A surface O atom (bonded to Si, and to Y of the adsorbate; 0.3 Å below the adsorbate-free surface's top heavy atom) beside the adsorbed product of the step O-Y(C5H5)2* + O3 → O-Y(C5H5)(C5H5O3)* (earlier: YCp3 binds at O-H and loses Cp as CpH) on α-cristobalite SiO$_{2}$ (101) with silanol number α$_{OH}$ = 4.9 nm⁻² (single silanols) (coverage 0.61 × 10¹⁴ cm⁻²) was studied in r2SCAN+rVV10 (remark: the product may have lower forms), where its oxygen–silicon bond length equals 1.59 Å and its r(O_surf–Y_ads) equals 2.15 Å.